Computed values

1. WPt [Pmma, #51], -3% equibiaxial strain in (100): r2SCAN atomic volume 14.7 A^3/atom
2. Si₂CGe [Pm, #6], under 1.5 GPa: PBEsol atomic volume 15.1 A^3/atom